## a-Al0.82Y0.18O1.5
r2SCAN+rVV10 results
remark: a learned potential made the glass
k_min(300 K) in the Cahill-Pohl model: 1.3 W/(m K)
Cahill-Pohl minimum thermal conductivity at high temperature: 1.6 W/(m K)
longitudinal sound velocity vl: 7.13 km s⁻¹
transverse acoustic velocity: 3.88 km s⁻¹